Calculated properties

r2SCAN run on cubic CuRhSc2 (space group Fm-3m) finished: K0 = 121 GPa